First-principles data

crystal & space group & case & method & remark & ΔEf [eV/atom] \\
\hline
LiMnBi & P4/nmm & - & MACE-MPA-0 (machine-learned potential) & not the ground state & 0.05 \\
Ga1 Mn2 Zn1 & No. 139 & - & PET-OMat-S (machine-learned potential) & - & -0.04 \\
FeCo4Ga5 & P4/mmm & - & PBEsol & - & -0.31 \\
wurtzstannite Cu2ZnSiSe4 & - & - & PBEsol & - & -0.38 \\
BaSnHf2O6 & Fm-3m & - & SevenNet-l3i5 (machine-learned potential) & - & -2.90 \\
Mg2 O6 Ta1 Y1 & No. 146 & - & r2SCAN & - & -3.32 \\
SrMnF6 & P312 & - & vdW-DF-cx & doubtful: it includes the strain energy of another functional's geometry & -3.14 \\
F2 O1 & No. 62 & - & rev-vdW-DF2 & - & -0.06 \\
Au1 Sb3 Sn2 & No. 8 & Cm ordered phase & PBEsol & - & 0.04 \\
Al3 As2 Ga5 P6 & No. 8 & - & r2SCAN & - & -0.58 \\
O6 Si1 Sn1 Zn2 & No. 146 & - & RPA@r2SCAN & - & -2.08 \\
Ca2 Ge1 Se8 Sn1 Sr4 & No. 12 & - & mBEEF & doubtful: it includes the strain energy of another functional's geometry & -1.70 \\
Ga1 V2 & No. 63 & - & r2SCAN & doubtful: the cells may differ in a second way, such as a distortion that only some of them made, so their differences needn't come from the stated change & -0.24 \\
Cl4 H1 K5 & No. 166 & - & PET-MAD-S 1.6 (machine-learned potential) & - & -1.86 \\
Cd1 Cs1 Ga1 P2 & No. 12 & - & PET-MAD-S 1.6 (machine-learned potential) & - & -0.41 \\
O4 P1 Sc1 & No. 63 & - & SevenNet-l3i5+D3(BJ) (machine-learned potential) & - & -2.91 \\
SrLaZn2Si2 & C2/c & - & r2SCAN & - & -0.60 \\
As1 Br6 In1 Rb2 & No. 148 & - & LDA & doubtful: it includes the strain energy of another functional's geometry & -1.26 \\
Ag3 In2 & No. 164 & - & r2SCAN-L & doubtful: it includes the strain energy of another functional's geometry & 0.00 \\
Hg3 Se2 Sn3 Te4 & No. 8 & - & r2SCAN+rVV10 & - & -0.21 \\
P1 Pt1 & No. 166 & - & SevenNet-l3i5 (machine-learned potential) & doubtful: it includes the strain energy of another functional's geometry & -0.38 \\
Cu2 Ga1 Pt2 & No. 166 & - & AM05 & doubtful: it includes the strain energy of another functional's geometry & -0.09 \\
Mo1 Se4 Te2 W2 & No. 187 & - & LDA & doubtful: it includes the strain energy of another functional's geometry & -0.46 \\
Ti3Rh5Al4 & Pmm2 & - & r2SCAN & doubtful: it includes the strain energy of another functional's geometry & -0.83 \\